Calculated properties

formula; system; functional; remark; result
gas-phase oxidative addition Ru(Me-amd)2(CO) + SiH2Cl2 → Ru(Me-amd)2(SiH2Cl)Cl(CO); Me-amd: N,N'-dimethylacetamidinate; transition-state theory with Eckart tunneling on ωB97M-V//ωB97X-D3(BJ); "this method missed its lab check on rates; overstated, as the saddle lies below the reactants; may be far slower at low pressure; the pair may be trapped as a complex"; "log10 of the high-pressure-limit rate constant (cm³ molecule⁻¹ s⁻¹) at 100 °C -15.9; log10 of the high-pressure-limit rate constant (cm³ molecule⁻¹ s⁻¹) at 200 °C -16.0; log10 of the high-pressure-limit rate constant (cm³ molecule⁻¹ s⁻¹) at 300 °C -16.0; log10 of the high-pressure-limit rate constant (cm³ molecule⁻¹ s⁻¹) at 400 °C -16.0"
Sc(N(CH3)2)3 + NH2 → Sc(CH3NCH2)(N(CH3)2)2 + NH3 in the gas phase; -; transition-state theory with Eckart tunneling on PW6B95-D3(BJ)//ωB97X-D3(BJ); "not checked against measurements; in ωB97M-V at 300 °C it's limited by collisions, so only an upper bound; overstated, as the saddle lies below the reactants"; "log10 of the high-pressure-limit rate constant (cm³ molecule⁻¹ s⁻¹) at 100 °C -9.2; log10 of the high-pressure-limit rate constant (cm³ molecule⁻¹ s⁻¹) at 200 °C -9.2; log10 of the high-pressure-limit rate constant (cm³ molecule⁻¹ s⁻¹) at 300 °C -9.1; log10 of the high-pressure-limit rate constant (cm³ molecule⁻¹ s⁻¹) at 400 °C -9.1"
the gas-phase protolysis Sn(CH3)I3 + HI → SnI4 + CH4; -; transition-state theory with Eckart tunneling on ωB97M-V//ωB97X-D3(BJ); this method missed its lab check on rates; "log10 of the high-pressure-limit rate constant (cm³ molecule⁻¹ s⁻¹) at 100 °C -34.6; log10 of the high-pressure-limit rate constant (cm³ molecule⁻¹ s⁻¹) at 200 °C -30.3; log10 of the high-pressure-limit rate constant (cm³ molecule⁻¹ s⁻¹) at 300 °C -27.5; log10 of the high-pressure-limit rate constant (cm³ molecule⁻¹ s⁻¹) at 400 °C -25.4"
gas-phase abstraction Rh(EtCp)(CO)2 + H → Rh(cyclo[C(CHCH3)CHCHCHCH])(CO)2 + H2; -; transition-state theory with Eckart tunneling on r2SCAN-D4//ωB97X-D3(BJ); not checked against measurements; "log10 of the high-pressure-limit rate constant (cm³ molecule⁻¹ s⁻¹) at 100 °C -10.2; log10 of the high-pressure-limit rate constant (cm³ molecule⁻¹ s⁻¹) at 200 °C -10.3; log10 of the high-pressure-limit rate constant (cm³ molecule⁻¹ s⁻¹) at 300 °C -10.4; log10 of the high-pressure-limit rate constant (cm³ molecule⁻¹ s⁻¹) at 400 °C -10.4"
the gas-phase protolysis SiHCl2OCH3 + CH3OH → SiCl2(OCH3)2 + H2; -; transition-state theory with Eckart tunneling on ωB97M-V//ωB97X-D3(BJ); this method missed its lab check on rates; "log10 of the high-pressure-limit rate constant (cm³ molecule⁻¹ s⁻¹) at 100 °C -30.6; log10 of the high-pressure-limit rate constant (cm³ molecule⁻¹ s⁻¹) at 200 °C -27.4; log10 of the high-pressure-limit rate constant (cm³ molecule⁻¹ s⁻¹) at 300 °C -25.2; log10 of the high-pressure-limit rate constant (cm³ molecule⁻¹ s⁻¹) at 400 °C -23.6"
the gas-phase ligand exchange NiH(tmeda)Cl + BH3 → NiH2(tmeda) + BH2Cl; tmeda: tetramethylethylenediamine; transition-state theory with Eckart tunneling on PBE0-D3(BJ)//ωB97X-D3(BJ); "not checked against measurements; in ωB97M-V at 300 °C it's limited by the products' separation, so only an upper bound; a ground state's spin is unsure; needs a change of spin, so may be far slower; overstated, as the saddle lies below the reactants; the pair may be trapped as a complex"; "log10 k (k in cm³ molecule⁻¹ s⁻¹, 100 °C, triplet path, high-pressure limit) -16.7; log10 k (k in cm³ molecule⁻¹ s⁻¹, 200 °C, triplet path, high-pressure limit) -15.2; log10 k (k in cm³ molecule⁻¹ s⁻¹, 300 °C, triplet path, high-pressure limit) -14.1; log10 k (k in cm³ molecule⁻¹ s⁻¹, 400 °C, triplet path, high-pressure limit) -13.4"
VCl4 + SiH4 → V(SiH3)Cl3 + HCl (silylation, gas phase); -; transition-state theory with Eckart tunneling on CCSD(T)//ωB97X-D3(BJ); "not checked against measurements; its basis overbinds saddles with such heavy atoms, so the barrier is probably too low"; "log10 of the high-pressure-limit rate constant (cm³ molecule⁻¹ s⁻¹) at 100 °C -35.1; log10 of the high-pressure-limit rate constant (cm³ molecule⁻¹ s⁻¹) at 200 °C -30.2; log10 of the high-pressure-limit rate constant (cm³ molecule⁻¹ s⁻¹) at 300 °C -27.0; log10 of the high-pressure-limit rate constant (cm³ molecule⁻¹ s⁻¹) at 400 °C -24.7"
the gas-phase protolysis Si(CH3)4 + N2H4 → Si(CH3)3(NHNH2) + CH4; -; transition-state theory with Eckart tunneling on PW6B95-D3(BJ)//ωB97X-D3(BJ); the same calculation in ωB97M-V missed its lab check on rates; "log10 of the high-pressure-limit rate constant (cm³ molecule⁻¹ s⁻¹) at 100 °C -43.2; log10 of the high-pressure-limit rate constant (cm³ molecule⁻¹ s⁻¹) at 200 °C -37.0; log10 of the high-pressure-limit rate constant (cm³ molecule⁻¹ s⁻¹) at 300 °C -32.9; log10 of the high-pressure-limit rate constant (cm³ molecule⁻¹ s⁻¹) at 400 °C -30.0"
homogeneous gas-phase protolytic reaction between Ir(CH3O)F5 and CH3OH producing Ir(CH3O)2F4 and HF; -; transition-state theory with Eckart tunneling on PW6B95-D3(BJ)//ωB97X-D3(BJ); "the same calculation in ωB97M-V missed its lab check on rates; one step's saddle wasn't found in DFT; strong spin-orbit coupling is left out"; "log10 of the high-pressure-limit rate constant (cm³ molecule⁻¹ s⁻¹) at 100 °C -23.3; log10 of the high-pressure-limit rate constant (cm³ molecule⁻¹ s⁻¹) at 200 °C -21.2; log10 of the high-pressure-limit rate constant (cm³ molecule⁻¹ s⁻¹) at 300 °C -19.8; log10 of the high-pressure-limit rate constant (cm³ molecule⁻¹ s⁻¹) at 400 °C -18.7"
abstraction reaction Nb(CH3O)5 + NH2 → Nb(CH3O)4(HCHO) + NH3 in the gas phase; -; transition-state theory with Eckart tunneling on ωB97M-V//ωB97X-D3(BJ); "not checked against measurements; overstated, as the saddle lies below the reactants"; "log10 of the high-pressure-limit rate constant (cm³ molecule⁻¹ s⁻¹) at 100 °C -12.2; log10 of the high-pressure-limit rate constant (cm³ molecule⁻¹ s⁻¹) at 200 °C -12.6; log10 of the high-pressure-limit rate constant (cm³ molecule⁻¹ s⁻¹) at 300 °C -12.8; log10 of the high-pressure-limit rate constant (cm³ molecule⁻¹ s⁻¹) at 400 °C -12.9"
reaction Nb(N(CH3)2)5(g) + Si2H6(g) → Nb(N(CH3)2)4(SiH3)(g) + SiH3N(CH3)2(g); -; transition-state theory with Eckart tunneling on ωB97M-V//ωB97X-D3(BJ); not checked against measurements; "log10 of the high-pressure-limit rate constant (cm³ molecule⁻¹ s⁻¹) at 100 °C -32.5; log10 of the high-pressure-limit rate constant (cm³ molecule⁻¹ s⁻¹) at 200 °C -29.2; log10 of the high-pressure-limit rate constant (cm³ molecule⁻¹ s⁻¹) at 300 °C -27.0; log10 of the high-pressure-limit rate constant (cm³ molecule⁻¹ s⁻¹) at 400 °C -25.5"
homogeneous gas-phase protolytic reaction between SiFI3 and HI producing SiI4 and HF; -; transition-state theory with Eckart tunneling on PW6B95-D3(BJ)//ωB97X-D3(BJ); the same calculation in ωB97M-V missed its lab check on rates; "log10 of the high-pressure-limit rate constant (cm³ molecule⁻¹ s⁻¹) at 100 °C -38.5; log10 of the high-pressure-limit rate constant (cm³ molecule⁻¹ s⁻¹) at 200 °C -33.2; log10 of the high-pressure-limit rate constant (cm³ molecule⁻¹ s⁻¹) at 300 °C -29.7; log10 of the high-pressure-limit rate constant (cm³ molecule⁻¹ s⁻¹) at 400 °C -27.3"
Nb(N(CH3)2)5 + H → Nb(CH3NCH2)(N(CH3)2)4 + H2 in the gas phase; -; transition-state theory with Eckart tunneling on r2SCAN-D4//ωB97X-D3(BJ); not checked against measurements; "log10 of the high-pressure-limit rate constant (cm³ molecule⁻¹ s⁻¹) at 100 °C -8.7; log10 of the high-pressure-limit rate constant (cm³ molecule⁻¹ s⁻¹) at 200 °C -8.8; log10 of the high-pressure-limit rate constant (cm³ molecule⁻¹ s⁻¹) at 300 °C -8.9; log10 of the high-pressure-limit rate constant (cm³ molecule⁻¹ s⁻¹) at 400 °C -9.0"
gas-phase protolysis Ru(dmpd)2 + CH3OH → Ru(CH3O)(dmpd) + Hdmpd; Hdmpd: 2,4-dimethyl-1,3-pentadiene, dmpd: 2,4-dimethylpentadienyl; transition-state theory with Eckart tunneling on ωB97M-V//ωB97X-D3(BJ); this method missed its lab check on rates; "log10 of the high-pressure-limit rate constant (cm³ molecule⁻¹ s⁻¹) at 100 °C -25.7; log10 of the high-pressure-limit rate constant (cm³ molecule⁻¹ s⁻¹) at 200 °C -23.0; log10 of the high-pressure-limit rate constant (cm³ molecule⁻¹ s⁻¹) at 300 °C -21.5; log10 of the high-pressure-limit rate constant (cm³ molecule⁻¹ s⁻¹) at 400 °C -20.4"
insertion channel of the gas-phase SiF2 + SiCl(CH3)3 reaction leading to CH3Si(CH3)2SiClF2; -; transition-state theory with Eckart tunneling on CCSD(T)//ωB97X-D3(BJ); "the same calculation in ωB97M-V missed its lab check on rates; may be far slower at low pressure"; "log10 of the high-pressure-limit rate constant (cm³ molecule⁻¹ s⁻¹) at 100 °C -25.7; log10 of the high-pressure-limit rate constant (cm³ molecule⁻¹ s⁻¹) at 200 °C -23.4; log10 of the high-pressure-limit rate constant (cm³ molecule⁻¹ s⁻¹) at 300 °C -21.9; log10 of the high-pressure-limit rate constant (cm³ molecule⁻¹ s⁻¹) at 400 °C -20.8"
the gas-phase oxidative addition Co(CH2CHCH2)(CO)2 + CH3CH2I → Co(CH2CHCH2)(C2H5)I(CO)2; -; transition-state theory with Eckart tunneling on r2SCAN-D4//ωB97X-D3(BJ); "the same calculation in ωB97M-V missed its lab check on rates; may be far slower at low pressure; backside and radical paths weren't searched"; "log10 of the high-pressure-limit rate constant (cm³ molecule⁻¹ s⁻¹) at 100 °C -28.2; log10 of the high-pressure-limit rate constant (cm³ molecule⁻¹ s⁻¹) at 200 °C -25.5; log10 of the high-pressure-limit rate constant (cm³ molecule⁻¹ s⁻¹) at 300 °C -23.7; log10 of the high-pressure-limit rate constant (cm³ molecule⁻¹ s⁻¹) at 400 °C -22.4"